Relaxed structures from a DFT study of atomic H adsorbed on Si-terminated IrSi(011) (axes b < a < c) precovered with 5.7 F per nm²

They can include metastable forms and reference structures, such as a clean host or a free molecule. Learned potentials proposed many of the starting structures, and made any amorphous part.

A slab (F9HIr48Si48), relaxed in rev-vdW-DF2 with the first 48 atoms held:
106
Lattice="13.176 0 0 -5.5698 11.9409 0 0 0 22.5" pbc="T T F"
Si 6.923 2.416 6
Si -0.296 2.818 6
Si 2.237 5.401 6
Si 8.194 5.803 6
Si -2.449 8.386 6
Si 3.507 8.788 6
Si 6.04 11.371 6
Si -1.179 11.774 6
Ir 0.398 0.6 6.788
Ir 4.62 2.107 6.788
Ir 8.888 3.585 6.788
Ir -0.066 5.092 6.788
Ir 4.201 6.571 6.788
Ir 8.423 8.078 6.788
Ir -0.485 9.556 6.788
Ir 3.737 11.063 6.788
Ir 6.696 0.194 7.05
Ir 10.963 1.672 7.05
Ir 2.009 3.179 7.05
Ir 6.277 4.657 7.05
Ir -2.677 6.164 7.05
Ir 1.59 7.643 7.05
Ir 5.812 9.15 7.05
Ir -3.096 10.628 7.05
Si 2.703 0.961 7.837
Si 8.66 1.364 7.837
Si 11.193 3.947 7.837
Si 3.973 4.349 7.837
Si 6.506 6.932 7.837
Si -0.713 7.334 7.837
Si 1.82 9.917 7.837
Si 7.777 10.319 7.837
Si 12.434 0.724 8.916
Si 5.215 1.126 8.916
Si 7.747 3.709 8.916
Si 0.528 4.111 8.916
Si 3.061 6.694 8.916
Si 9.018 7.096 8.916
Si -1.625 9.68 8.916
Si 4.331 10.082 8.916
Ir 10.131 0.415 9.704
Ir 1.222 1.894 9.704
Ir 5.444 3.401 9.704
Ir 9.712 4.879 9.704
Ir 0.758 6.386 9.704
Ir 5.025 7.864 9.704
Ir -3.929 9.371 9.704
Ir 0.339 10.849 9.704
Ir 2.439 8.91 9.833
Ir 7.503 1.483 9.864
Ir -1.378 2.958 9.876
Ir 2.83 4.481 9.942
Ir 7.123 5.935 9.862
Ir -1.868 7.468 9.888
Ir 6.606 10.434 9.908
Ir -2.262 11.91 9.875
Si 3.522 2.251 10.688
Si 9.496 2.63 10.681
Si -1.173 5.24 10.708
Si 4.808 5.694 10.669
Si 7.246 8.236 10.702
Si 0.164 8.616 10.677
Si 2.625 11.18 10.659
Si -4.56 11.594 10.68
Si 0.077 2.062 11.895
Si 6.066 2.433 11.911
Si 8.627 5.013 11.905
Si 1.42 5.468 11.897
Si -3.296 8.436 11.921
Si -0.796 11.044 11.913
Si 5.193 11.352 11.902
Ir 6.834 0.218 12.422
Ir 10.934 1.787 12.446
Ir 6.253 4.763 12.381
Ir -2.534 6.201 12.473
Ir 1.603 7.746 12.541
Ir -3.133 10.765 12.457
Ir 2.056 3.223 12.57
Ir 7.968 7.221 12.647
Ir 5.815 9.055 12.567
Ir 4.122 1.306 12.71
Ir 8.344 2.785 12.692
Ir -0.534 4.295 12.733
Ir 3.717 5.88 12.711
Ir -1.02 8.775 12.659
Ir 3.268 10.284 12.731
Ir 7.444 11.743 12.675
Si 4.354 3.628 13.54
Si 8.049 9.511 13.54
Si 9.021 0.589 13.582
Si 1.818 0.937 13.583
Si 10.343 3.931 13.57
Si -0.322 6.589 13.577
Si 3.711 8.124 13.639
Si 0.917 9.947 13.563
Si 5.849 6.753 13.669
H 1.804 3.482 14.128
F 4.486 3.61 15.139
F 8.245 9.491 15.133
F 9.156 0.577 15.181
F 1.747 1.024 15.184
F 10.237 4.062 15.167
F -0.194 6.592 15.176
F 3.627 8.19 15.245
F 0.801 10.106 15.155
F 5.98 6.678 15.264

A slab (F9HIr48Si48), relaxed in rev-vdW-DF2 with the first 48 atoms held:
106
Lattice="13.176 0 0 -5.5698 11.9409 0 0 0 22.5" pbc="T T F"
Si 6.923 2.416 6
Si -0.296 2.818 6
Si 2.237 5.401 6
Si 8.194 5.803 6
Si -2.449 8.386 6
Si 3.507 8.788 6
Si 6.04 11.371 6
Si -1.179 11.774 6
Ir 0.398 0.6 6.788
Ir 4.62 2.107 6.788
Ir 8.888 3.585 6.788
Ir -0.066 5.092 6.788
Ir 4.201 6.571 6.788
Ir 8.423 8.078 6.788
Ir -0.485 9.556 6.788
Ir 3.737 11.063 6.788
Ir 6.696 0.194 7.05
Ir 10.963 1.672 7.05
Ir 2.009 3.179 7.05
Ir 6.277 4.657 7.05
Ir -2.677 6.164 7.05
Ir 1.59 7.643 7.05
Ir 5.812 9.15 7.05
Ir -3.096 10.628 7.05
Si 2.703 0.961 7.837
Si 8.66 1.364 7.837
Si 11.193 3.947 7.837
Si 3.973 4.349 7.837
Si 6.506 6.932 7.837
Si -0.713 7.334 7.837
Si 1.82 9.917 7.837
Si 7.777 10.319 7.837
Si 12.434 0.724 8.916
Si 5.215 1.126 8.916
Si 7.747 3.709 8.916
Si 0.528 4.111 8.916
Si 3.061 6.694 8.916
Si 9.018 7.096 8.916
Si -1.625 9.68 8.916
Si 4.331 10.082 8.916
Ir 10.131 0.415 9.704
Ir 1.222 1.894 9.704
Ir 5.444 3.401 9.704
Ir 9.712 4.879 9.704
Ir 0.758 6.386 9.704
Ir 5.025 7.864 9.704
Ir -3.929 9.371 9.704
Ir 0.339 10.849 9.704
Ir 7.487 1.498 9.832
Ir 11.791 2.951 9.87
Ir 2.812 4.487 9.872
Ir 7.106 5.917 9.9
Ir -1.871 7.467 9.869
Ir 2.428 8.932 9.893
Ir 6.636 10.451 9.927
Ir -2.253 11.923 9.903
Si 3.583 2.277 10.694
Si 9.463 2.631 10.661
Si -1.196 5.248 10.682
Si 4.845 5.572 10.695
Si 7.325 8.223 10.675
Si 0.109 8.621 10.704
Si 2.604 11.255 10.683
Si -4.536 11.591 10.707
Si 0.079 2.054 11.911
Si 8.535 5.048 11.905
Si 1.331 5.463 11.904
Si 3.88 8.046 11.895
Si -3.301 8.45 11.917
Si -0.784 11.079 11.912
Si 5.197 11.419 11.895
Ir 10.919 1.816 12.43
Ir 2.109 3.203 12.387
Ir -2.567 6.211 12.445
Ir 6.778 0.261 12.548
Ir 1.546 7.797 12.474
Ir -3.103 10.78 12.513
Ir 6.189 4.631 12.556
Ir 3.61 5.798 12.634
Ir 5.868 9.181 12.559
Ir 8.374 2.849 12.73
Ir -0.569 4.269 12.691
Ir 7.93 7.253 12.676
Ir -1.035 8.816 12.721
Ir 3.231 10.267 12.675
Ir 7.467 11.759 12.696
Ir 4.183 1.379 12.76
Si 5.643 6.835 13.542
Si 9.059 0.578 13.569
Si 1.872 0.988 13.569
Si 6.232 2.337 13.641
Si 10.334 3.962 13.578
Si -0.383 6.574 13.568
Si 8.167 9.532 13.565
Si 0.95 9.967 13.58
Si 4.087 3.694 13.673
H 5.619 9.383 14.127
F 5.566 6.935 15.142
F 9.262 0.536 15.16
F 1.761 1.14 15.162
F 6.335 2.293 15.248
F 10.262 4.089 15.176
F -0.222 6.538 15.164
F 8.282 9.499 15.165
F 0.906 10.074 15.18
F 3.968 3.802 15.267

A slab (F9HIr48Si48), relaxed in rev-vdW-DF2 with the first 48 atoms held:
106
Lattice="13.176 0 0 -5.5698 11.9409 0 0 0 22.5" pbc="T T F"
Si 6.923 2.416 6
Si -0.296 2.818 6
Si 2.237 5.401 6
Si 8.194 5.803 6
Si -2.449 8.386 6
Si 3.507 8.788 6
Si 6.04 11.371 6
Si -1.179 11.774 6
Ir 0.398 0.6 6.788
Ir 4.62 2.107 6.788
Ir 8.888 3.585 6.788
Ir -0.066 5.092 6.788
Ir 4.201 6.571 6.788
Ir 8.423 8.078 6.788
Ir -0.485 9.556 6.788
Ir 3.737 11.063 6.788
Ir 6.696 0.194 7.05
Ir 10.963 1.672 7.05
Ir 2.009 3.179 7.05
Ir 6.277 4.657 7.05
Ir -2.677 6.164 7.05
Ir 1.59 7.643 7.05
Ir 5.812 9.15 7.05
Ir -3.096 10.628 7.05
Si 2.703 0.961 7.837
Si 8.66 1.364 7.837
Si 11.193 3.947 7.837
Si 3.973 4.349 7.837
Si 6.506 6.932 7.837
Si -0.713 7.334 7.837
Si 1.82 9.917 7.837
Si 7.777 10.319 7.837
Si 12.434 0.724 8.916
Si 5.215 1.126 8.916
Si 7.747 3.709 8.916
Si 0.528 4.111 8.916
Si 3.061 6.694 8.916
Si 9.018 7.096 8.916
Si -1.625 9.68 8.916
Si 4.331 10.082 8.916
Ir 10.131 0.415 9.704
Ir 1.222 1.894 9.704
Ir 5.444 3.401 9.704
Ir 9.712 4.879 9.704
Ir 0.758 6.386 9.704
Ir 5.025 7.864 9.704
Ir -3.929 9.371 9.704
Ir 0.339 10.849 9.704
Ir 7.503 1.493 9.882
Ir 11.793 2.952 9.873
Ir 2.812 4.475 9.889
Ir 7.115 5.939 9.883
Ir -1.863 7.462 9.886
Ir 2.432 8.927 9.878
Ir 6.63 10.464 9.9
Ir -2.263 11.912 9.913
Si 3.492 2.269 10.714
Si 9.491 2.643 10.692
Si -1.175 5.24 10.704
Si 4.811 5.623 10.69
Si 7.308 8.238 10.703
Si 0.131 8.613 10.697
Si 2.632 11.217 10.703
Si -4.569 11.628 10.731
Si 0.098 2.094 11.829
Si 6.067 2.446 11.913
Si 8.604 5.052 11.927
Si 1.397 5.436 11.921
Si 3.947 8.043 11.93
Si -3.267 8.395 11.881
Si -0.764 11.062 11.922
Si 5.237 11.439 11.932
Ir 6.88 0.229 12.493
Ir 10.948 1.84 12.464
Ir 6.255 4.787 12.46
Ir -2.526 6.198 12.486
Ir 1.602 7.779 12.461
Ir 5.985 9.21 12.499
Ir -3.096 10.632 12.457
Ir 2.129 3.201 12.559
Ir 4.183 1.37 12.699
Ir 8.349 2.809 12.711
Ir -0.54 4.28 12.725
Ir 3.672 5.791 12.707
Ir 7.964 7.262 12.707
Ir -0.972 8.779 12.723
Ir 3.307 10.245 12.71
Ir 7.515 11.832 12.778
Si 9.068 0.596 13.591
Si 4.328 3.597 13.639
Si 10.325 3.967 13.601
Si -0.312 6.565 13.588
Si 5.668 6.936 13.583
Si 8.179 9.56 13.597
Si 1 9.928 13.581
H -2.774 10.706 14.015
Si 1.288 1.486 14.067
F 2.389 0.825 15.051
F 0.273 2.149 15.136
F 9.24 0.571 15.186
F 4.531 3.6 15.231
F 10.234 4.089 15.198
F -0.136 6.537 15.183
F 5.586 7.068 15.181
F 8.303 9.51 15.197
F 0.928 10.054 15.181
